Simulation summary

With PET-OMat-S (machine-learned potential), we obtain for FeMn2Te4 in C2/m a bulk modulus of 37 GPa.
With PBEsol, we obtain for ordered Mg0.25Cd0.25Zn0.25Hg0.25Te in Pmm2 a bulk modulus of 42 GPa.